DFT results

| formula | space group | system | theory | density [g/cm³] | cohesive energy [eV/atom] | states at Fermi level [per eV per atom] |
|---|---|---|---|---|---|---|
| La12IrIn4 | Im-3m | no spin | r²SCAN | 6.97 | 4.19 | 1.288 |